free-standing (110) slab of monoclinic (P21/c) ZrO2 with 16 cation layers, nothing adsorbed on either face / r2SCAN+rVV10 (remark: not checked against measurements) / effective coordination number in cation layer 1 (counted from the surface, mean of both faces) 5.3 / effective coordination number in cation layer 2 (counted from the surface, mean of both faces) 6.5 / effective coordination number in cation layer 3 (counted from the surface, mean of both faces) 6.7 / effective coordination number in cation layer 4 (counted from the surface, mean of both faces) 6.7 / effective coordination number in cation layer 5 (counted from the surface, mean of both faces) 6.7 / effective coordination number in cation layer 6 (counted from the surface, mean of both faces) 6.7
free-standing (100) slab of monoclinic (P21/c) Hf0.5Zr0.5O2 with 6 cation layers, alternating Hf and Zr planes, 2×1 supercell, clean surfaces / r2SCAN+rVV10 (remark: not checked against measurements) / effective coordination number in cation layer 1 (counted from the surface, mean of both faces) 5.2 / effective coordination number in cation layer 2 (counted from the surface, mean of both faces) 6.7 / effective coordination number in cation layer 3 (counted from the surface, mean of both faces) 6.8
substrate-free HfO2 film 6 cation layers thick, cut parallel to the (001) plane of the tetragonal P42/nmc crystal, indexed with a = 3.6 Å, b = 3.6 Å, c = 5.2 Å, 1 × (O → 2 F) per 25 Å² surface cell on each side / r2SCAN+rVV10 (remark: not checked against measurements; the film left that phase as it relaxed, and what it became depends on the search) / effective coordination number in cation layer 1 (counted from the surface, mean of both faces) 6.1 / effective coordination number in cation layer 2 (counted from the surface, mean of both faces) 6.6 / effective coordination number in cation layer 3 (counted from the surface, mean of both faces) 6.8